Calculated properties

## zinc-blende CdTe (F-43m), Cu on Cd's site, charge -1
r2SCAN results
remark: such values missed their lab check, which had only other elements
initial-state Te 3d binding-energy shift from the perfect crystal (mean over 4 atoms 2.6 Å from the defect's centre): -0.40 eV
initial-state Cd 3d binding-energy shift from the perfect crystal (mean over 11 atoms 4.5 Å from the defect's centre): -0.30 eV